DFT results

Within LDA, Ta2V3Ni (R-3m) (remark: doubtful: it includes the strain energy of another functional's geometry) is found to have a formation energy of -0.13 eV/atom. Within LDA, ScPt2Pb (Fm-3m) is found to have a formation energy of -0.67 eV/atom.